Computed values

Q: What does r2SCAN meta-GGA give for Tl<sub>2</sub>HgGeSe<sub>4</sub> [No. 121]?
A: The electronic permittivity by r2SCAN is 9.19.

Task: estimate the r2SCAN meta-GGA result for Tl<sub>3</sub>B<sub>3</sub>S<sub>10</sub> [No. 2].
Answer: electronic permittivity by r2SCAN 5.77

Q: What does r2SCAN meta-GGA give for Ac<sub>2</sub>CdTe<sub>4</sub> (actinium cadmium telluride) [No. 227]?
A: The electronic permittivity by r2SCAN is 7.05.

Q: What does r2SCAN meta-GGA give for TiOSe [No. 59]?
A: The electronic permittivity by r2SCAN is 10.94.

Task: estimate the r2SCAN meta-GGA result for Cs2KYF6 [Fm-3m].
Answer: electronic permittivity by r2SCAN 2.14

Q: What does r2SCAN meta-GGA give for B2O3 [P32]?
A: The electronic permittivity by r2SCAN is 2.92.

Q: What does r2SCAN meta-GGA give for TlHgSbTe<sub>3</sub> [No. 36]?
A: The electronic permittivity by r2SCAN is 19.25.

Q: What does r2SCAN meta-GGA give for Mg<sub>3</sub>Sc<sub>2</sub>Si<sub>3</sub>O<sub>12</sub> [No. 122]?
A: The electronic permittivity by r2SCAN is 3.16.